Calculated properties

compound & symmetry & method & result \\
\hline
AgUBr$_5$ & C2/c, monoclinic & HSE06 hybrid DFT & calculated band gap 3.01 eV \\
TlSr(CO$_3$)$_2$ & C2/c, monoclinic & r2SCAN meta-GGA & total solar absorptance of an opaque surface 82 %; visible transmittance T$_{vis}$ at a film thickness of 10 nm 92 %; spectral width of the hyperbolic regime 0.42 eV; ⟨ε$_2$^inter⟩ (800–2500 nm) 2.4 \\
K₂USe₃ & C2/m & r2SCAN+rVV10 & volume magnetization μ$_{0M}$ 0.13 T; spin polarisation P(E$_F$) 100 % \\
Pd$_6$Au$_2$In & C2/m, monoclinic & r2SCAN meta-GGA & V$_{zz}$ at the In nucleus -4.15 ×10²¹ V/m²; In quadrupolar asymmetry parameter η$_Q$ 0.53; magnitude of the In quadrupole coupling constant 77.4 MHz; highest In NQR frequency 12.6 MHz \\